Calculated properties

A freestanding [110]-oriented nanowire, 1.02 nm in diameter, of tantalum nitride (TaN) (Fm-3m, no. 225) (24 atoms per repeat, as Ta12N12) was studied in PBEsol on rescaled r²SCAN geometries (remark: not checked against measurements), where its energy per atom relative to the bulk crystal at 0 K equals 0.525 eV per atom and its effective surface energy γ_eff at 0 K (excess energy per nominal area) equals 2.04 J/m2.
A free-standing 1.18 nm thick (100) film of Mo3Al (Pm-3n) (9 atomic layers, both faces Al/Mo-terminated) was studied in RPBE on rescaled r²SCAN geometries (remark: not checked against measurements), where its per-atom excess energy E_exc vs. bulk (0 K, extra atoms vs. Al metal) equals 0.389 eV per atom and its nominal-area surface energy γ (0 K, excess atoms at the chemical potential of bulk Al metal) equals 2.38 J/m2.
Within PBEsol on rescaled r²SCAN geometries, a freestanding [100]-oriented nanowire, 1.08 nm in diameter, of intermetallic ScAl (Pm-3m, no. 221) (16 atoms per repeat, as Al8Sc8) (remark: not checked against measurements) is found to have an energy per atom relative to the bulk crystal at 0 K of 0.720 eV per atom and an effective surface energy γ_eff at 0 K (excess energy per nominal area) of 1.64 J/m2.
Within r2SCAN, an isolated 0.44 nm thick (100) slab of osmium silicide (OsSi) (Pm-3m, no. 221) (3 atomic layers, both faces Si-terminated) (remark: not checked against measurements) is found to have a formation energy per atom relative to the bulk compound at 0 K (chemical potential of excess atoms taken from silicon in the diamond structure) of 0.712 eV per atom and an excess energy normalized by nominal surface area (T = 0 K, extra atoms referred to diamond-phase Si) of 1.98 J/m2.
Within PBEsol on rescaled r²SCAN geometries, a freestanding [110]-oriented nanowire, 1.07 nm in diameter, of zirconium nitride (ZrN) (Fm-3m, no. 225) (24 atoms per repeat, as Zr12N12) (remark: not checked against measurements) is found to have an energy per atom relative to the bulk crystal at 0 K of 0.739 eV per atom and an effective surface energy γ_eff at 0 K (excess energy per nominal area) of 2.66 J/m2.
Within PBEsol on rescaled r²SCAN geometries, an isolated 3.07 nm thick (100) slab of cobalt silicide (CoSi) (P213, no. 198) (56 atomic layers, both faces Co/Si-terminated and cut 1.32 Å above the next Co/Si layer) (remark: not checked against measurements) is found to have an energy per atom relative to the bulk crystal at 0 K of 0.129 eV per atom and an effective surface energy γ_eff at 0 K (excess energy per nominal area) of 3.00 J/m2.
Within PBEsol on rescaled r²SCAN geometries, a free-standing 1.03 nm diameter [10-10] nanowire of Pd2Al3 (P-3m1) (38 atoms per repeat, as Al22Pd16) (remark: not checked against measurements) is found to have a per-atom excess energy E_exc vs. bulk (0 K, extra atoms vs. Pd metal) of 0.647 eV per atom and a nominal-area surface energy γ (0 K, excess atoms at the chemical potential of bulk Pd metal) of 1.68 J/m2.
An isolated 0.68 nm thick (100) slab of hafnium nitride (HfN) (Fm-3m, no. 225) (3 atomic layers) was studied in PBEsol on rescaled r²SCAN geometries (remark: not checked against measurements), where its energy per atom relative to the bulk crystal at 0 K equals 0.357 eV per atom and its effective surface energy γ_eff at 0 K (excess energy per nominal area) equals 1.71 J/m2.
Within PBEsol on rescaled r²SCAN geometries, a freestanding [001]-oriented nanowire, 0.64 nm in diameter, of tantalum silicide (Ta2Si) (I4/mcm, no. 140) (10 atoms per repeat, as Ta6Si4) (remark: not checked against measurements) is found to have a formation energy per atom relative to the bulk compound at 0 K (chemical potential of excess atoms taken from silicon in the diamond structure) of 1.749 eV per atom and an excess energy normalized by nominal surface area (T = 0 K, extra atoms referred to diamond-phase Si) of 2.80 J/m2.
A freestanding [0001]-oriented nanowire, 0.46 nm in diameter, of tantalum nitride (Ta2N) (P-3m1, no. 164) (6 atoms per repeat, as Ta4N2) was studied in PBEsol on rescaled r²SCAN geometries (remark: not checked against measurements), where its energy per atom relative to the bulk crystal at 0 K equals 2.276 eV per atom and its effective surface energy γ_eff at 0 K (excess energy per nominal area) equals 3.14 J/m2.
Within RPBE on rescaled r²SCAN geometries, an isolated 3.11 nm thick (0001) slab of intermetallic Pt2Al3 (P-3m1, no. 164) (30 atomic layers, both faces Al-terminated and cut 0.97 Å above the next Pt layer) (remark: not checked against measurements) is found to have an energy per atom relative to the bulk crystal at 0 K of 0.087 eV per atom and an effective surface energy γ_eff at 0 K (excess energy per nominal area) of 1.33 J/m2.
A freestanding [110]-oriented nanowire, 1.09 nm in diameter, of intermetallic Ru2Al3 (I4/mmm, no. 139) (30 atoms per repeat, as Al18Ru12) was studied in RPBE on rescaled r²SCAN geometries (remark: not checked against measurements), where its energy per atom relative to the bulk crystal at 0 K equals 0.687 eV per atom and its effective surface energy γ_eff at 0 K (excess energy per nominal area) equals 2.16 J/m2.
Within PBEsol on rescaled r²SCAN geometries, an isolated 1.06 nm thick (110) slab of intermetallic OsAl (Pm-3m, no. 221) (5 atomic layers) (remark: not checked against measurements) is found to have an energy per atom relative to the bulk crystal at 0 K of 0.427 eV per atom and an effective surface energy γ_eff at 0 K (excess energy per nominal area) of 2.70 J/m2.
An isolated 1 nm thick (11-20) slab of intermetallic Ni2Al3 (P-3m1, no. 164) (5 atomic layers) was studied in PBEsol on rescaled r²SCAN geometries (remark: not checked against measurements), where its energy per atom relative to the bulk crystal at 0 K equals 0.316 eV per atom and its effective surface energy γ_eff at 0 K (excess energy per nominal area) equals 1.88 J/m2.
Within PBEsol on rescaled r²SCAN geometries, a freestanding [110]-oriented nanowire, 1.36 nm in diameter, of intermetallic Al3Zr (I4/mmm, no. 139) (D023 structure, 48 atoms per repeat, as Al36Zr12) (remark: not checked against measurements) is found to have an energy per atom relative to the bulk crystal at 0 K of 0.577 eV per atom and an effective surface energy γ_eff at 0 K (excess energy per nominal area) of 1.84 J/m2.
A free-standing 0.76 nm diameter [110] nanowire of PtAl2 (Fm-3m) (11 atoms per repeat, as Al7Pt4) was studied in PBEsol on rescaled r²SCAN geometries (remark: not checked against measurements; run without spin, though it may be magnetic), where its per-atom excess energy E_exc vs. bulk (0 K, extra atoms vs. Pt metal) equals 0.818 eV per atom and its nominal-area surface energy γ (0 K, excess atoms at the chemical potential of bulk Pt metal) equals 1.45 J/m2.
Within r2SCAN, a freestanding [110]-oriented nanowire, 2.29 nm in diameter, of Ag (Fm-3m, no. 225) (69 atoms per repeat) (remark: not checked against measurements) is found to have an energy per atom relative to the bulk crystal at 0 K of 0.190 eV per atom and an effective surface energy γ_eff at 0 K (excess energy per nominal area) of 1.01 J/m2.
Within RPBE on rescaled r²SCAN geometries, a freestanding [110]-oriented nanowire, 1.62 nm in diameter, of tantalum arsenide (TaAs) (I41md, no. 109) (58 atoms per repeat, as Ta29As29) (remark: not checked against measurements; partly reconstructed from the ideal cut; a lower structure may have been missed) is found to have an energy per atom relative to the bulk crystal at 0 K of 0.348 eV per atom and an effective surface energy γ_eff at 0 K (excess energy per nominal area) of 1.28 J/m2.
Within PBEsol on rescaled r²SCAN geometries, an isolated 1.23 nm thick (11-20) slab of intermetallic Cu2Al3 (P-3m1, no. 164) (6 atomic layers) (remark: not checked against measurements) is found to have an energy per atom relative to the bulk crystal at 0 K of 0.162 eV per atom and an effective surface energy γ_eff at 0 K (excess energy per nominal area) of 1.10 J/m2.
A freestanding [111]-oriented nanowire, 1.92 nm in diameter, of intermetallic NiAl (Pm-3m, no. 221) (122 atoms per repeat, as Al61Ni61) was studied in RPBE on rescaled r²SCAN geometries (remark: not checked against measurements), where its energy per atom relative to the bulk crystal at 0 K equals 0.252 eV per atom and its effective surface energy γ_eff at 0 K (excess energy per nominal area) equals 1.59 J/m2.
An isolated 0.46 nm thick (010) slab of rhodium silicide (RhSi) (Pnma, no. 62) (3 atomic layers) was studied in RPBE on rescaled r²SCAN geometries (remark: not checked against measurements), where its energy per atom relative to the bulk crystal at 0 K equals 0.609 eV per atom and its effective surface energy γ_eff at 0 K (excess energy per nominal area) equals 1.62 J/m2.
Within RPBE on rescaled r²SCAN geometries, a freestanding [100]-oriented nanowire, 0.82 nm in diameter, of hafnium silicide (HfSi2) (Cmcm, no. 63) (12 atoms per repeat, as Hf4Si8) (remark: not checked against measurements; partly reconstructed from the ideal cut) is found to have an energy per atom relative to the bulk crystal at 0 K of 0.877 eV per atom and an effective surface energy γ_eff at 0 K (excess energy per nominal area) of 1.75 J/m2.
Within PBEsol on rescaled r²SCAN geometries, a freestanding [110]-oriented nanowire, 2.03 nm in diameter, of intermetallic Al3Sc (Pm-3m, no. 221) (110 atoms per repeat, as Al82Sc28) (remark: not checked against measurements) is found to have a per-atom excess energy E_exc vs. bulk (0 K, extra atoms vs. Sc metal) of 0.323 eV per atom and a nominal-area surface energy γ (0 K, excess atoms at the chemical potential of bulk Sc metal) of 1.55 J/m2.
An isolated 1.4 nm thick (111) slab of Ni (Fm-3m, no. 225) (7 atomic layers) was studied in PBEsol (remark: not checked against measurements), where its energy per atom relative to the bulk crystal at 0 K equals 0.212 eV per atom and its effective surface energy γ_eff at 0 K (excess energy per nominal area) equals 2.30 J/m2.
Within PBEsol on rescaled r²SCAN geometries, a freestanding [110]-oriented nanowire, 2.15 nm in diameter, of Ir (Fm-3m, no. 225) (69 atoms per repeat) (remark: not checked against measurements) is found to have an energy per atom relative to the bulk crystal at 0 K of 0.510 eV per atom and an effective surface energy γ_eff at 0 K (excess energy per nominal area) of 3.10 J/m2.
Within PBEsol on rescaled r²SCAN geometries, a free-standing 0.83 nm thick (101) film of IrSi (Pnma) (12 atomic layers, both faces Ir-terminated and cut 0.21 Å above the next Si layer) (remark: not checked against measurements) is found to have an energy per atom relative to the bulk crystal at 0 K of 0.536 eV per atom and an effective surface energy γ_eff at 0 K (excess energy per nominal area) of 2.54 J/m2.